Task: estimate the HSE06 result for Fe on Si's site in diamond cubic Si (Fd-3m) (charge -1, spin 5/2, about Td symmetry, nucleus: Fe with 4 Si at 2.39 Å, part of the defect and with the most spin).
Answer: net spin on the atom (in its Voronoi cell) 3.848 electrons, net s spin on the atom (in its PAW sphere) 0.028 electrons, net p spin on the atom (in its PAW sphere) 0.138 electrons and net d spin on the atom (in its PAW sphere) 3.355 electrons

Task: estimate the HSE06 result for Ti on Si's site in 4H-SiC (P63mc) (4H polytype, charge -1, spin 1/2, on the quasi-cubic site of Si, about C1 symmetry, nucleus: Ti with 4 C at 2.02 to 2.12 Å, part of the defect and with the most spin) (remark: not fully relaxed; sensitive to the k-mesh).
Answer: net spin on the atom (in its Voronoi cell) 0.817 electrons, net s spin on the atom (in its PAW sphere) 0.007 electrons, net p spin on the atom (in its PAW sphere) 0.005 electrons and net d spin on the atom (in its PAW sphere) 0.758 electrons

Task: estimate the DD-PBE0 on HSE06 geometries result for a Na-on-Hf substitution in monoclinic HfO₂ (charge -2, spin 1/2, about C1 symmetry, nucleus: Hf with 7 O at 2.05 to 2.23 Å, 3.16 Å from the atom with the most spin) (remark: this charge is never the stable one).
Answer: net spin on the atom (in its Voronoi cell) -0.003 electrons